{"formula": "elementary step NH3* ⟶ NH2* + H* on a Ru(0001) surface precovered with 1,5-cyclooctadiene at 1.3 nm⁻²", "case": "1.59 nm² cell, cod: 1,5-cyclooctadiene", "xc": "r2SCAN+rVV10//rev-vdW-DF2", "remark": "the same calculation in rev-vdW-DF2 missed its lab check on clean surfaces' barriers; the clean surface's cell may differ in width", "energy of the transition state less that on the clean surface, both relative to the gas [eV]": 0.28}
{"formula": "the reaction Ir(CH2CHCH2)3* → Ir(CH2CHCH2)2(CH2CHCH)* + H* on Ir(111) precovered with 1.9 CH2CHCH2 per nm²", "case": "1.61 nm² cell", "xc": "RPBE//rev-vdW-DF2", "remark": "the clean surface was searched harder than the layer; it binds differently on the clean surface", "energy of the transition state less that on the clean surface, both relative to the gas [eV]": 0.49}